Calculated properties

compound	symmetry	case	method	work function [eV]	experiment
θ-TaN	P-6m2	(11-20) surface, 8.8 Å film	optB86b-vdW	4.66	TaN (phase not stated): work function = 4.3 eV (film, approximate, gate metal)
CuSe	Pmmn	sheet, 3 layers	PBE+D3	4.90	-